Calculated properties

Compound	Symmetry	System	Functional	Remark	Isotropic hyperfine coupling constant of ¹⁷⁷Hf [MHz]	b(¹⁷⁷Hf) in A∥ = a + 2b [MHz]
o-HfO2	Pca21, orthorhombic	H(i), charge 0, spin 1/2, about C1 symmetry, nucleus: Hf with 7 O at 2.03 to 2.27 Å, 4.66 Å from the atom with the most spin	HSE	hardly checked against measurements for such a metal; this charge is never the stable one; the electron may be partly the host's own; the orbital term is left out, and may be large; the isotropic part lacks core polarization	20.5	0.64